Computed values

## cubic H6Mg2Os (space group Fm-3m)
G0W0@r2SCAN, before the exciton results
calculated band gap by G0W0, before the exciton: 5.09 eV

## PrNiSi (space group I41md), (110) surface, no spin
r²SCAN results
work function: 3.52 eV